Crystal & Symmetry & System & Method & Remark & Result \\
\hline
amorphous InGaZnO$_4$ with 6.9 OH/nm² & - & band of the torsion of OH bonded to Ga (one mode per cell) at the reacting site before the step O-H* + O-AlMe2* → (O)2AlMe* + CH4 (earlier: AlMe3 monomer binds at O-H and loses Me as CH4), 1.2 nm² supercell & GGA-PBEsol & not checked against measurements; one small patch, and a learned potential made the glass; rough, from few k-points & in-plane IR intensity per cell (x + y) 26 km/mol \\
pristine (110) facet of rutile-phase GeO$_2$ & - & etch step *GeF + HF(g) → *GeF-F + H (on 1 O) (HF splitting its H-F bond; once the site has reacted with 1 HF), 1.07 nm² supercell & r2SCAN+rVV10 & not checked against measurements; other bonds change too; sensitive to the slab's thickness & E$_{rxn}$ (product minus isolated reactants) 0.12 eV \\
gaseous SiMe2I2 & - & name: diiododimethylsilane & G0W0@ωB97X-D3(BJ)//ωB97X-D3(BJ) & - & electron binding energy of occupied level 7, numbered downward from the highest with degenerate levels taken together 12.2 eV; electron binding energy of occupied level 8, numbered downward from the highest with degenerate levels taken together 14.6 eV; electron binding energy of occupied level 9, numbered downward from the highest with degenerate levels taken together 15.1 eV; electron binding energy of occupied level 10, numbered downward from the highest with degenerate levels taken together 16.1 eV \\
amorphous indium zinc oxide with an atomic In:Zn ratio of 1:5 & - & Zn atom (neighbours O at 1.87, 1.89 and 1.89 Å; nearest metal Zn at 2.86 Å; 2.53 Å from the defect) at an O vacancy (charge +2; the missing O was bonded to 1 In and 3 Zn; nearest metals Zn at 2.4 Å, Zn at 2.5 Å, Zn at 2.7 Å, Zn at 3.1 Å and In at 3.1 Å) & r2SCAN meta-GGA & such values missed their lab check; a learned potential made the glass; includes a lasting rearrangement of the glass & ⁶⁷Zn NQCC (C_Q) 56.2 MHz; EFG tensor asymmetry 0.11 \\
hydroxyl-terminated α-Al$_2$O$_3$(0001) (15.3 μ-OH/nm²) & - & band of the O-H stretch of hydrogen-bonded OH bonded to two Al and Hf (the lower in wavenumber of 2 such; one mode per cell) at the reacting site after the step O-H* + Hf(OMe)4 → O-Hf(OMe)3* + MeOH, 1.4 nm² supercell & rev-vdW-DF2 & not checked against measurements; the product may have lower forms & out-of-plane IR intensity per cell 0.9 km/mol \\
amorphous In-Ga oxide (In:Ga = 1:2) & - & O atom (bonded to 2 In and 1 Ga; 3.89 Å from the defect) at an O vacancy (charge 0; the missing O was bonded to 3 Ga; nearest metals Ga at 1.5 Å, In at 2.2 Å, Ga at 2.8 Å, Ga at 2.9 Å and Ga at 3.4 Å) & LAK on r2SCAN geometries & such values missed their lab check; a learned potential made the glass & NQCC C_Q for ¹⁷O 5.52 MHz \\
organosilicate glass (SiCOH) with one methyl group to each Si (modelled as Si22C22O33H66) & - & reaction Si-O + CH3OH → Si-OCH3 + H-O of one molecule with one Si-O bond, at one 1.63 Å bond picked for a low transition state, with the attacked Si bonded to 3 O and 1 C, and the leaving O to 2 Si at an angle of 132° to the bond & r2SCAN+rVV10 & the glass is a bond-switching model; the highest of 2 saddles & computed gamma-point energy gap of the simulation cell at the TS geometry 5.43 eV \\
Ru(0001)/w-Al$_{0.67}$Sc$_{0.33}$N(0001)/Ru(0001) junction in short circuit & - & 8 cation planes thick, ordered alloy with zigzag chains of the rarer cation, hcp Ru strained to fit the film, abrupt single-domain model, with 1/3 N added for each outermost cation at its top interface, polarized toward the top interface, at the interface that the polarization points away from & r2SCAN+rVV10 & not checked against measurements & number of contacts from film Sc to electrode Ru, normalized by interface area 13.3 per nm²; minimum Sc(film)–Ru(electrode) interatomic distance d$_{min}$ 2.69 Å; average Sc–Ru contact length (Sc in the film, Ru in the electrode) 3.13 Å \\
initially clean Cu(110) with 5.6 Br atoms added per nm² & - & recoil ejection of Br from the surface, topmost Br, bonded to 2 Cu atoms of the slab, initial velocity along the outward normal, 0.72 nm² supercell, T = 0 K & r2SCAN molecular dynamics & this method missed its lab check on differences between elements' cohesive energies; may be off, as the trajectory didn't conserve energy well & recoil energy at the ejection threshold 3.84 eV; E$_{th}$(recoil)/E$_{removal}$(frozen atoms) 1.14 \\
GaN & - & Mn–Ca complex (Mn$_{\mathrm{Ga}}$–Ca$_{\mathrm{Ga}}$), charge +1, spin 1, about Cs symmetry, nucleus: Ga with 4 N at 1.92 to 2.03 Å, 3.2 Å from the atom with the most spin, mean of 2 alike & PBEsol on HSE06 geometries & - & C$_Q$(⁶⁹Ga) 24.4 MHz; net unpaired spin inside the atomic Voronoi polyhedron 0.010 electrons \\
the reaction NiCp2* → Ni(Cp)* + (Cp)* on Al-terminated Ni2Al3(10-11) & - & - & optB88-vdW//rev-vdW-DF2 & this method puts whole depositions too far uphill & surface reaction energy ΔE, each adsorbate in its own cell -3.19 eV \\
elementary step Al(CH$_3$)$_2$ClI* → Al(CH$_3$)$_2$I* + Cl* on the Al/Cu-terminated η2-CuAl(001) surface, with cell axes ordered b < c < a & - & - & RPBE//rev-vdW-DF2 & this method puts whole depositions too far uphill & surface reaction energy ΔE, each adsorbate in its own cell -0.11 eV \\
monolayer α-In$_2$Se$_3$-type In$_2$SSe$_2$ whose planes run Se, In, S, In, Se from the bottom & - & in a form that is polar, but stacked as AbBaC, on the polar form's lattice & r2SCAN meta-GGA & not checked against measurements & total energy minus that of the polar structure 7.40 meV per 5-atom cell \\
4H-SiC & P6$_3$mc & O–C complex (O$_{\mathrm{C}}$–C$_{\mathrm{Si}}$), 4H polytype, charge +1, Cs symmetry, local vibrational mode: the highest of 3, mostly of atoms other than the defect's C and O, in a phonon gap & r2SCAN meta-GGA & - & E$_{kin}$(atom)/E$_{kin}$(mode) for C at 1.58 Å from the defect C (smaller ratio of 2 such atoms) 0.02 \\
clean Ta(110) & - & surface Ta atom (bonded to 10 Ta, and to Cl of the adsorbate; level with the adsorbate-free surface's top heavy atom; one of 3 alike) beside reacted SiMe3Cl (split into C3H9Si (on Ta) and Cl (on Ta)), at a coverage of 0.81/nm² & RPBE ΔSCF on r2SCAN+rVV10 geometries & its lab check passed, but had no case like this; other products may be lower & E$_B$(Ta 4f7/2) (E$_F$ = 0, calibrated to one experimental line) 22.01 eV; Ta 4f7/2 chemical shift referenced to the substrate's own Ta 4f7/2 line 0.45 eV \\
cubic SrTiO$_3$ (Pm-3m) with a 12.5% W fraction on the Ti sublattice (2.1×10²¹ cm⁻³) & - & periodic dopants in charge state q = 0, undoped lattice parameters from r2SCAN, w/o SOC & LAK on r2SCAN geometries & not checked against measurements & Fermi energy above the conduction band edge for jellium doping of the pure host to the same electron density 0.336 eV \\
cubic diamond (C) & - & substitutional W (W$_{\mathrm{C}}$), spin-polarized, total moment 2 μB at charge state 0 and 1 μB at charge state -1 & HISS & such values missed their lab check & emission FWHM at 0 K for electron capture in charge state 0 0.11 eV; free-to-bound emission linewidth at 0 K (hole capture in charge state -1) 0.11 eV \\
clean Al(111) & - & ordered monolayer of the alcohol C4H10O (R-OH → RO* + ½ H2, R = butyl) & optB88-vdW on rev-vdW-DF2 geometries & not checked against measurements; a thicker slab binds a little more weakly; a small difference, which magnifies errors & ΔE per added molecule (3.63 → 4.15 molecules/nm², ΔE < 0 favorable) -1.2 eV; ΔE per added molecule (4.15 → 4.84 molecules/nm², ΔE < 0 favorable) -2.2 eV \\
IrO$_2$ & P4$_2$/mnm & Ga at the O position (Ga$_{\mathrm{O}}$) & optB86b-vdW on r2SCAN geometries & not checked against measurements & solution energy of Ga relative to bulk Ga and O$_2$ 4.41 eV \\
S diffusion along the coincidence interface of Ir(111) with bcc Ta(110) & - & heterointerface cell of 6:5 surface cells at 19.5°, Ta lattice strained to fit by 0.8% and -1.3% & r2SCAN meta-GGA & this method missed its lab check; an idealized interface; metastable, as the host can rebuild around the defect; the defect probably lies lower away from the interface & energy barrier for S interstitial or interstitialcy migration along [-101] 0.54 eV; energy barrier for S interstitial or interstitialcy migration along [1-21] 0.54 eV \\
MgO & - & vacancy–Ti complex (Va$_{\mathrm{O}}$–Ti$_{\mathrm{Mg}}$), charge 0, spin 1, about C4v symmetry, nucleus: Mg with 6 O at 2.09 to 2.11 Å, 3.07 Å from the atom with the most spin, mean of 4 alike & r2SCAN on HSE06 geometries & the isotropic part lacks core polarization & isotropic hyperfine constant a(²⁵Mg) -0.42 MHz; anisotropic ²⁵Mg hyperfine coupling constant b (A∥ = a + 2b) -0.13 MHz \\
luzonite Ga$_{0.75}$Al$_{0.25}$As & - & Ni at an interstitial site (Ni$_{\mathrm{i}}$), ordered alloy, chemical potentials referenced to the elemental phases & r2SCAN with HSE06 band edges & a lower state may be missing; not checked against measurements & defect formation energy with E$_F$ halfway between the VBM and CBM 1.55 eV; energetically most favorable charge state, Fermi level halfway between VBM and CBM 0.00 e \\
amorphous gallium zinc oxide with an atomic Ga:Zn ratio of 1:5 & - & Zn atom (bonded to 4 O; 3.42 Å from the defect) at interstitial H (charge -1; as H on metal; nearest metals Zn at 1.5 Å, Zn at 2.0 Å, Zn at 2.7 Å, Zn at 2.8 Å and Zn at 3.0 Å) & HSE06 on r2SCAN geometries & such values missed their lab check; a learned potential made the glass; usually not the lowest form at this charge; the sign means little, as η is near 1 & ⁶⁷Zn NQCC (C_Q) -21.6 MHz \\
bare W(110) & - & Cl atom (in Cl4Ta; bonded to Ta) of reacted TaCl5 (split into Cl4Ta (on W) and Cl (on W)), coverage 0.88 per nm² & RPBE ΔSCF on r2SCAN+rVV10 geometries & not checked against measurements; other products may be lower & ΔE$_B$(Cl 2p3/2) + Φ(adsorbate-free surface), relative to the average over 5 Cl bonded to Ta in gaseous TaCl$_5$ -2.69 eV \\
reaction Rh(cod)(Cp)* + O* → Rh(cyclo[CCHCHCHCH])(cod)* + OH* on Rh(100) & - & cod: 1,5-cyclooctadiene & RPBE//rev-vdW-DF2 & this method puts whole depositions too far uphill; an adsorbate's ring lies on the surface, and has nearly left its metal & surface reaction energy ΔE, each adsorbate in its own cell -1.23 eV \\
amorphous 3:2:1 indium-gallium-zinc oxide & - & O atom (neighbours Zn at 1.97 Å (which has 4 O), Ga at 2.03 Å (5 O), In at 2.06 Å (4 O), In at 2.30 Å (6 O); 2.88 Å from the defect) at an O vacancy with one H 2.3 Å away (charge -1; as H on metal; the missing O was bonded to 2 In and 2 Ga; the metals nearest to the vacant site are In at 1.8 Å, Ga at 2.2 Å, In at 2.4 Å, Ga at 2.4 Å and In at 2.8 Å) & LAK ΔSCF on r2SCAN geometries & not checked against measurements; a learned potential made the glass; metals trap two of the electrons, and in HSE06 such forms are almost never as stable as charge +1; without the cell's charged background, about 0.2 eV higher per unit of positive charge & O 1s core-level shift (CLS) from the mean O binding energy in the pristine film 0.76 eV \\
bare rutile SnO2(110) & - & surface Sn atom (bonded to 5 O, and to O of the adsorbate; 1.4 Å below the adsorbate-free surface's top heavy atom; one of 2 alike) beside reacted acetylacetone (enol) (split into C5H7O2 (on Sn) and H (on O)), coverage 0.78 per nm² & HSE06 ΔSCF on r2SCAN+rVV10 geometries & its lab check passed, but had no case like this; other products may be lower & Sn 3d5/2 chemical shift referenced to the substrate's own Sn 3d5/2 line 0.20 eV \\
amorphous indium zinc oxide with an atomic In:Zn ratio of 1:2 & - & Zn atom (bonded to 5 O at 2.01 to 2.26 Å), quenched sample no. 7, free of defects & HSE06 on r2SCAN geometries & such values missed their lab check; a learned potential made the glass & ⁶⁷Zn NQCC (C_Q) 15.9 MHz \\
W/o-HfO$_2$/W stack in short circuit ((001)-oriented Pca2_1 film, (110)-oriented metal) & - & 8 cation planes thick, bcc W strained to fit the film, abrupt single-domain model, polarization counted from cubic fluorite, with 1 O added for each outermost cation at its top interface, at the top electrode & LDA on r2SCAN+rVV10 geometries & the same calculation in r2SCAN+rVV10 missed its lab check; includes any change in the interface's bonding & change in the interfacial barrier E$_C$ − E$_F$ on ferroelectric switching (P away from minus toward the electrode) 0.27 eV \\
reaction Ru(hfac)2(CO)2(g) + 8 chd(g) → Ru(s) + 9 C6H6(g) + 6 CO(g) + 12 HF(g) & - & chd: 1,3-cyclohexadiene, hfac: hexafluoroacetylacetonate & optB88-vdW//rev-vdW-DF2 & this method missed its lab check, putting depositions too far uphill & reaction energy from total electronic energies -1.91 eV; Gibbs free energy change at 200 °C for gaseous reactants and products each at 1 bar -15.60 eV; Gibbs free energy change at 300 °C for gaseous reactants and products each at 1 bar -18.21 eV; Gibbs free energy change at 400 °C for gaseous reactants and products each at 1 bar -20.83 eV \\
monoclinic ZrO$_2$ & P2$_1$/c & Ta–C complex (Ta$_{\mathrm{Zr}}$–C$_{\mathrm{O}}$), charge 0, spin 1/2, on the O site with 4 Zr at a mean 2.21 Å, about C1 symmetry, nucleus: Zr with 6 O at 2.04 to 2.31 Å and 1 C at 2.25 Å, 2.25 Å from the atom with the most spin & PBEsol on HSE06 geometries & hardly checked against measurements for such a metal; this charge is never the stable one; the isotropic part is numerically unsure by about 3 MHz; the isotropic part lacks core polarization & a$_{iso}$(⁹¹Zr) -24.4 MHz \\
dissociation of Mo(NH$_3$)P(PF$_3$)$_3$* into MoP(PF$_3$)$_3$* and NH$_3$* on Mo/N-terminated β-Mo$_2$N(001) & - & - & harmonic transition-state theory on r2SCAN+rVV10//rev-vdW-DF2 & the same calculation in rev-vdW-DF2 missed its lab check on barriers & log10 k$_{fwd}$ (s⁻¹) at 200 °C 12.2; log10 k$_{fwd}$ (s⁻¹) at 300 °C 12.5; log10 k$_{fwd}$ (s⁻¹) at 400 °C 12.6 \\